Simulation summary

compound  space group  method  365 nm k value of the film  optical constant n of the film at a wavelength of 365 nm
Hf3Ta2Si3B  P63/mcm  r²SCAN, with independent particles  2.43  2.85
orthorhombic RhVO4  Pnc2  r²SCAN+U with the gap of HSE06, with independent particles  1.94  2.75
2H-WSe2  -  r²SCAN+rVV10 with the gap of HSE06, with independent particles  1.82  3.83
Ru3Pt3Ga10  P-4n2  r²SCAN, with independent particles  2.57  3.53
orthorhombic RhSiSe  Pbca  r²SCAN+rVV10 with the gap of HSE06, with independent particles  1.81  4.13
Sc4Rh7As6  Im-3m  r²SCAN, with independent particles  2.68  2.96
RhAsSe  Pmn21  r²SCAN+rVV10, with independent particles  2.90  3.51
LiMgAgSi  F-43m  r²SCAN+rVV10, with independent particles  4.05  2.92
tetragonal ordered Zr0.8Ti0.2N  I4/m  r²SCAN, with independent particles  0.66  1.25
monoclinic NiSi5P4  P2_1  r²SCAN with the gap of HSE06, with independent particles  2.17  3.63
orthorhombic LuCoH3  Cmcm  r²SCAN with the gap of HSE06, with independent particles  2.05  2.45
CaLa3Al6Th4Si6O10  R3m  r²SCAN, with independent particles  2.04  3.16
tetragonal Sr4YRh5Al20Si10  P4/m  r²SCAN, with independent particles  2.98  2.83
Hf2Os3IrZn2  Pn-3m  r²SCAN, with independent particles  2.37  3.62
W4ReN3  P3m1  r²SCAN, with independent particles  2.53  3.62
Ca6CSb2O  Fm-3m  r²SCAN with the gap of HSE06, with independent particles  2.05  3.15